near-interface Ge dangling bond with three Ge–Si back bonds in the SiO2/unstrained Si0.75Ge0.25(001) system, 0.5 Å into the Si0.75Ge0.25 from interface 2, total charge 0, reaction: Ge• + H2 → Ge-H + H by r²SCAN (remark: one path at one site in one model; the released atom ends up bonded, not free; the reactants have a lower arrangement; the same calculation in HSE06 missed its lab check) -> formation energy of the initial state from the neutral dangling bond and gas-phase H2 0.77 eV
C dangling bond (backed by three Si, a C adatom over a second-layer C) near the interface of SiO2 on the polar faces of 4H-SiC, 0.5 Å into the amorphous SiO2 from interface 1, the Si face, (0001), of 4H-SiC against SiO2, total charge 0, reaction: C• + H2 → C-H + H by HISS (remark: one path at one site in one model; the released atom ends up bonded, not free; the same calculation in HSE06 missed its lab check) -> formation energy of the initial state from the neutral dangling bond and gas-phase H2 0.07 eV, saddle-point energy relative to the neutral dangling bond and H2 at infinite separation 0.71 eV, final-state energy relative to the isolated neutral dangling bond and gas-phase H2 -2.32 eV, total-energy change from separated reactants to separated products -0.17 eV